First-principles data

Q: What does HSE06 give for monoclinic GaIn2Ag3O6 (space group No. 12)?
A: The volume is 14 Å³ per atom.

Q: What does GGA-PBEsol give for YHf2N3 (space group P-3m1) (+1% uniaxial strain along [0001])?
A: The volume is 12 Å³ per atom.